First-principles data

ordered AlSb0.25As0.75 (P-43m, No. 215), +3% uniaxial strain along [001]; SCAN; reciprocal of the direction-averaged inverse hole effective mass: 0.209 m_0
F3InMn (R3m, No. 160); DFT (PBEsol) (remark: doubtful); reciprocal of the direction-averaged inverse hole effective mass: 1.342 m_0
KNiPS4 (P42/mnm, No. 136), +1% biaxial strain in the (001) plane; DFT (PBEsol) (remark: doubtful); reciprocal of the direction-averaged inverse hole effective mass: 4.364 m_0
BGa2P3 (Imm2, No. 44), at 20 GPa; DFT (r2SCAN); reciprocal of the direction-averaged inverse hole effective mass: 0.253 m_0
S5Ta2 (Pbam, No. 55); RPBE (remark: doubtful); reciprocal of the direction-averaged inverse hole effective mass: 0.674 m_0
Hf2O6Zr (I4/mmm, No. 139); DFT (PBEsol) (remark: doubtful); reciprocal of the direction-averaged inverse hole effective mass: 0.706 m_0
Al2As6Ga3In (P3m1, No. 156), +1% biaxial strain in the (11-20) plane; DFT (r2SCAN); reciprocal of the direction-averaged inverse hole effective mass: 0.203 m_0; strain energy: 2.139 meV atom⁻¹; average in-plane stress (tensile positive): 1.496 GPa
AsLi2PS6 (Cm, No. 8); DFT (PBE) (remark: doubtful); reciprocal of the direction-averaged inverse hole effective mass: 1.147 m_0
Ba3O9Sn2Ti (P4/mmm, No. 123), -0.8% biaxial strain in the (100) plane; DFT (r2SCAN) (remark: doubtful); reciprocal of the direction-averaged inverse hole effective mass: 1.846 m_0
ordered BaZr0.5Ti0.5O3 (P4/mmm, No. 123), -1% uniaxial strain along [001]; GLLB-SC (remark: doubtful); reciprocal of the direction-averaged inverse hole effective mass: 1.627 m_0
Ge2HfO8Sn (I-4, No. 82); PW91 (remark: doubtful); reciprocal of the direction-averaged inverse hole effective mass: 4.666 m_0
zinc-blende CdTe (F-43m), +2.4% uniaxial strain along [110], other dimensions held; GLLB-SC; reciprocal of the direction-averaged inverse hole effective mass: 0.252 m_0 [experiment: unstrained CdTe (zincblende, F-43m): hole mass = 0.63 m_e (300 K)]
ordered CuIn0.5Ga0.5O2 (P2/m, No. 10); LDA+U (remark: doubtful); reciprocal of the direction-averaged inverse hole effective mass: 2.267 m_0
α-plumbous oxide; DFT (LDA); reciprocal of the direction-averaged inverse hole effective mass: 2.395 m_0
ordered In0.25Al0.75P (P3m1, No. 156); DFT (PBE); reciprocal of the direction-averaged inverse hole effective mass: 0.365 m_0
GeHf2N4 (I-42d, No. 122); DFT (PBE); reciprocal of the direction-averaged inverse hole effective mass: 0.749 m_0; VRH shear modulus G: 69.06 GPa; aggregate Young's modulus Y (VRH): 179.2 GPa; C11: 229.0 GPa; C12: 141.9 GPa
AlN6Sc5 (P3m1, No. 156), on the lattice of In5AlN6; DFT (PBEsol); reciprocal of the direction-averaged inverse hole effective mass: 8.430 m_0
AlB3N4 (Imm2, No. 44), at 1 GPa; DFT (LDA) (remark: doubtful); reciprocal of the direction-averaged inverse hole effective mass: 1.121 m_0
cubic AlLaO3; r²SCAN+rVV10 (remark: doubtful); reciprocal of the direction-averaged inverse hole effective mass: 0.902 m_0
ordered SnGePI0.5Br0.5, nanosheet, -0.75% biaxial strain in its plane; DFT (PBEsol) (remark: doubtful); reciprocal of the direction-averaged inverse hole effective mass: 0.429 m_0
PbZn5S3Se3 (Cm); DFT (LDA); reciprocal of the direction-averaged inverse hole effective mass: 0.600 m_0
GeO6Si2 (C2, No. 5), +1.5% uniaxial strain along [001]; DFT (r2SCAN) (remark: doubtful); reciprocal of the direction-averaged inverse hole effective mass: 3.663 m_0
Ge2O6Sn (C222, No. 21), at 8 GPa; DFT (r2SCAN) (remark: doubtful); reciprocal of the direction-averaged inverse hole effective mass: 1.618 m_0
Ge3O8Pb (Cmmm, No. 65); DFT (PBEsol) (remark: doubtful: the gap is so narrow that the bands may be inverted); reciprocal of the direction-averaged inverse hole effective mass: 1.447 m_0